First-principles data

Q: What does DFT (PBEsol) give for neutral V_Cu in Li2Cu2TeO6 [No. 12] (33-atom cell, from the pure elements)?
A: The defect formation energy is 1.44 eV.

Task: estimate the r2SCAN meta-GGA result for the (110) surface of WAu [No. 221] (18.1 Å film).
Answer: work function 5.05 eV

Q: What does DFT (PBEsol) give for the (001) surface of CaTcF6 [No. 225] (8.3 Å film)?
A: The density of states within about 0.2 eV of the Fermi level is 1.952 states/eV per atom.

Task: estimate the LDA+U result for Sb_Te in MnTe [No. 119] (1 in 16) (remark: doubtful).
Answer: net spin moment of the cell 0.152 μB and largest spin moment on one atom 4.433 μB

Task: estimate the DFT (PBEsol) result for N_C (site 3 of 3) in Hf4NbC5 [No. 166] (1 in 20).
Answer: density of states within about 0.4 eV of the Fermi level 0.218 states/eV per atom

Task: estimate the PET-OMAD-S+D3(BJ) (machine-learned potential) result for an isolated sheet of β-InSe [No. 194] (1 layer).
Answer: cleavage energy 0.49 J/m²

Q: What does PBEsol+DMFT give for neutral Mn_V (8-fold site) in V3WMn4 [No. 47] (32-atom cell)?
A: The largest lasting moment of a d shell in the paramagnet is 2.755 μB and the largest instantaneous moment of a d shell is 3.145 μB.

Task: estimate the DFT (PBEsol) result for RuCo4Al5 [No. 123].
Answer: bulk modulus 197 GPa

Q: What does r2SCAN meta-GGA give for the (100) surface of Ag2Al [No. 15] (3.5 Å film)?
A: The mean distance to the nearest neighbour is 2.640 Å, the distance between the film's outermost nuclei is 2.265 Å and the shortest distance between two atoms is 2.640 Å.

Q: What does MACE-MPA-0 (machine-learned potential) give for Rh3Cu [No. 166]?
A: The bulk modulus is 222 GPa.

Q: What does DFT (PBEsol) give for the (100) surface of TaNb8 [No. 139] (4.9 Å film)?
A: The surface energy is 2.48 J/m².

Task: estimate the OFR2 result for ZrTe [No. 187].
Answer: density of states within about 0.4 eV of the Fermi level 0.269 states/eV per atom

Task: estimate the MACE-MPA-0 (machine-learned potential) result for Zr2MoCu [No. 123].
Answer: bulk modulus 118 GPa

Q: What does DFT (PBEsol) give for a neutral Zn vacancy (next to 2 Pd and 8 Zn) in ZrPdZn11 [P-1] (26-atom cell, from the pure elements)?
A: The defect formation energy is 1.04 eV.

Q: What does DFT (PBEsol) give for the (100) surface of TiPtSi2 [Pmn21] (4.0 Å film)?
A: The work function is 4.65 eV.

Task: estimate the DFT (PBEsol) result for the (001) surface of Y2Hf2N3 [No. 12] (10.9 Å film).
Answer: work function 3.68 eV

Q: What does r2SCAN meta-GGA give for Cu2PSe4 [No. 121]?
A: The volume is 22.5 Å³ per atom.

Task: estimate the DFT-LDA result for Al_Si (next to 5 Ni and 4 Pt) in PtNi3Si2 [No. 99] (1 in 8) (remark: doubtful: it includes the strain energy of another functional's geometry).
Answer: substitution energy 0.02 eV

Q: What does HSE06 hybrid DFT give for delafossite CuAlO2 [No. 166]?
A: The lattice constant a is 2.855 Å, the lattice constant c is 16.93 Å, the density is 5.108 g/cm³, the mean distance to the nearest neighbour is 1.873 Å and the mean distance from Cu to its 2 nearest neighbours is 1.861 Å.
Experimentally, CuAlO2 (R-3m) has a = 2.852, c = 16.83 Å (delafossite, powder X-ray diffraction) and a density of 5.104 g/cm³ (rhombohedral, X-ray).

Q: What does EAM (force field) give for FeCu2Al4 [No. 139]?
A: The volume is 15.4 Å³ per atom.

Q: What does DFT (PBEsol) give for the (110) surface of AuBi [No. 225] (18.6 Å film)?
A: The density of states within about 0.2 eV of the Fermi level is 0.490 states/eV per atom.

Q: What does r2SCAN+SOC give for P_B in W2B [No. 140] (1 in 8)?
A: The substitution energy is 0.97 eV.

Task: estimate the HSE06+D3 result for an isolated sheet of Bi2Sb2STe5 [No. 10] (2 layers).
Answer: electron affinity 4.42 eV

Task: estimate the r2SCAN meta-GGA result for the (0001) surface of La2Pd6P [No. 166] (17.0 Å film).
Answer: work function 4.09 eV

Task: estimate the r2SCAN meta-GGA result for Ta_Ti in TiNb6Ga [No. 38] (1 in 4).
Answer: lattice constant a 3.380 Å, lattice constant b 9.085 Å, lattice constant c 9.163 Å, mean distance from the doped site to its 14 nearest neighbours 3.029 Å and change in volume per atom 0.236 %

Q: What does r2SCAN+D3(BJ)-ATM give for the (100) surface of Pd4Au5 [No. 139] (8.5 Å film)?
A: The surface energy is 1.81 J/m².

Task: estimate the HSE06 hybrid DFT result for Cl_C (site 5 of 6) in Cr3Ta2NbC6 [No. 156] (1 in 24).
Answer: net spin moment of the cell 24.69 μB and largest spin moment on one atom 2.216 μB

Q: What does r2SCAN meta-GGA give for neutral V_Mo (site 2 of 2) in Ta4WMo3 [No. 47] (32-atom cell)?
A: The mean outward shift of the defect site's first shell of neighbours is -0.045 Å and the largest shift of a host atom is 0.049 Å.

Task: estimate the SG4 result for Ga_Cu in Cu3Sn [No. 194] (1 in 18).
Answer: density of states within about 0.4 eV of the Fermi level 0.252 states/eV per atom

Q: What does HSE06 hybrid DFT give for Sr4GeS5 [No. 79] (remark: doubtful: the cell's symmetry or starting geometry may have kept it from a lower structure)?
A: The theoretical widest gap near the Fermi level is 3.216 eV and the theoretical gap between filled and empty levels is 3.216 eV.

Q: What does r2SCAN meta-GGA give for Sc2Pd2Sn [P4/mbm]?
A: The lattice constant a is 7.557 Å, the lattice constant c is 3.314 Å, the density is 7.397 g/cm³, the mean distance to the nearest neighbour is 2.774 Å and the shortest distance between two atoms is 2.726 Å.

Q: What does PET-OMat-S (machine-learned potential) give for Ta4NbC4 [No. 87]?
A: The elastic constant C44 is 142.0 GPa, the Poisson's ratio (Hill average) is 0.256, the longitudinal speed of sound in a polycrystal is 6.166 km/s, the transverse speed of sound in a polycrystal is 3.533 km/s and the elastic Debye temperature is 505.8 K.